| compound | space group | case | functional | remark | result |
|---|---|---|---|---|---|
| double perovskite Ba2CoReO6 | - | Cd atom occupying a Co lattice site, on 1 of 4 sublattice sites | r2SCAN | not the ground state | a-axis length 8.147 Å; average distance from the dopant site to its 6 nearest neighbors 2.193 Å; atomic volume change ΔΩ/Ω_0 2.823 % |
| Hf2Si | I4/mcm | Na atom occupying a Si lattice site, on 1 of 8 sublattice sites | r2SCAN | - | a-axis length 6.577 Å; c 5.253 Å; average distance from the dopant site to its 10 nearest neighbors 2.854 Å; atomic volume change ΔΩ/Ω_0 2.208 % |
| BaTiO3 | C2221 | Ni atom occupying a Ti lattice site (site 1 of 2), on 1 of 6 sublattice sites | PBEsol | - | a-axis length 5.656 Å; cell length b 9.798 Å; c 13.76 Å; average distance from the dopant site to its 6 nearest neighbors 1.923 Å; atomic volume change ΔΩ/Ω_0 -2.380 % |
| Sc8BiSb5 | I-4 | As atom occupying a Sb lattice site (site 1 of 2), on 1 of 10 sublattice sites | r2SCAN | - | a-axis length 8.678 Å; c 8.714 Å; average distance from the dopant site to its 8 nearest neighbors 2.889 Å; atomic volume change ΔΩ/Ω_0 -1.386 % |
| BeZn3O4 | Pmn21 | In atom occupying a Zn lattice site (site 1 of 2), on 1 of 12 sublattice sites | r2SCAN | - | a-axis length 6.231 Å; cell length b 5.389 Å; c 5.054 Å; average distance from the dopant site to its 4 nearest neighbors 2.121 Å; atomic volume change ΔΩ/Ω_0 2.729 % |
| TaMoS4 | Pmma | - | r2SCAN+D3(BJ) | - | a-axis length 12.20 Å; cell length b 3.258 Å; c 5.648 Å; density ρ 5.992 g/cm3; mean NN distance 2.422 Å; mean separation ⟨d⟩ between molybdenum and its 6 closest neighbors 2.419 Å |
| MgLa2GeO6 | R-3 | Te atom occupying a Mg lattice site, on 1 of 4 sublattice sites | HSE06 | - | a-axis length 5.671 Å; c 13.15 Å; average distance from the dopant site to its 6 nearest neighbors 2.326 Å; atomic volume change ΔΩ/Ω_0 4.598 % |
| TaCo2Ga | Fm-3m | Zr atom occupying a Ta lattice site, on 1 of 8 sublattice sites | PBEsol | - | a-axis length 5.892 Å; average distance from the dopant site to its 8 nearest neighbors 2.605 Å; atomic volume change ΔΩ/Ω_0 0.693 % |
| Sr9In3O2 | P-3m1 | Ba atom occupying a Sr lattice site (12-fold site), on 1 of 18 sublattice sites | r2SCAN | - | a-axis length 7.501 Å; c 9.194 Å; average distance from the dopant site to its 2 nearest neighbors 2.809 Å; atomic volume change ΔΩ/Ω_0 1.229 % |
| Sc2NbZn | P4/mmm | - | r2SCAN | - | a-axis length 3.124 Å; c 8.000 Å; density ρ 5.278 g/cm3; mean NN distance 2.936 Å; smallest interatomic separation 2.891 Å |
| Na2UO4 | Pbam | Mg substituting for Na, 1 in 8 | PBEsol | - | a-axis length 5.572 Å; cell length b 9.843 Å; c 3.477 Å; average distance from the dopant site to its 7 nearest neighbors 2.318 Å; atomic volume change ΔΩ/Ω_0 -1.612 % |
| LuWO4 | P2/c | Nb atom occupying a W lattice site, on 1 of 4 sublattice sites | r2SCAN | - | a-axis length 5.050 Å; cell length b 5.456 Å; c 5.181 Å; average distance from the dopant site to its 6 nearest neighbors 2.028 Å; atomic volume change ΔΩ/Ω_0 0.139 % |